First-principles data

compound	space group	system	theory	remark	electron affinity [eV]
CdSbO2Cl(110) slab	#11	6.6 Å slab	HSE06	-	3.4
Cd3Hg2S4Se	I-4m2	(100) surface, 6.3 Å film	HISS	-	4.0
AcZnAsO	P4/nmm	(101) surface, 7.6 Å film	PBEsol	-	1.8
Sr4BiTe2Br	I4/mmm	(100) surface, 6.6 Å film	HISS+SOC	-	2.1
Al3Ga2AsSb4(010) slab	#8	8.6 Å slab	PBEsol	-	4.1
RuSeTe	P21/c	(010) surface, 12.3 Å film	PBEsol	-	4.7
Mo4S5Se2Te	-	neutral Te-on-Se antisite (site 2 of 2) in a sheet, supercell of 36 atoms	r2SCAN	doubtful	3.8
PbHgSr(11-20) slab	#186	10.0 Å slab	mBEEF	-	3.4
PbCs2Cl2Br2(001) slab	#139	8.9 Å slab	r2SCAN+SOC	-	3.1
InGaSeTe	P3m1	sheet, 1 layer	HSE06+D3	doubtful	4.5
InGaSe2	P3m1	sheet, 1 layer	rev-vdW-DF2	doubtful	4.6
Sb6S4Te5	#12	two-dimensional crystal, number of layers: 2	rev-vdW-DF2	-	4.9
PbB2Se4	I422	(100) surface, 11.1 Å film	PBEsol	-	3.9
sodium tetrahydroaluminate(101) slab	#88	4.5 Å slab	HISS	-	1.2
TeSe2	#166	two-dimensional crystal, number of layers: 2	PBEsol+D3(BJ)	-	5.3
ordered Sn0.5Ge0.5O2(001) slab	#47	9.8 Å slab	HSE03	-	5.3
GaAuSe2(010) slab	#33	8.5 Å slab	PBEsol	-	3.9
CdPbOCl2(010) slab	#14	6.0 Å slab	HSE06	-	3.1
GaSF	-	Ga-site Cd in a sheet, 1/12 substitution	BLYP	-	7.9
ZnLaPO(100) slab	#129	6.0 Å slab	N12-SX	-	2.6
CsAlSe2	C2/c	(100) surface, 10.6 Å film	SOGGA	-	2.4
SnInScF6	#143	two-dimensional crystal, number of layers: 1	LDA	doubtful	4.0
Zr2TaSiC4	P3m1	(11-20) surface, 6.8 Å film	BEEF-vdW	-	3.6
ordered InP0.5Sb0.5(010) slab	#8	8.8 Å slab	PBEsol	-	3.9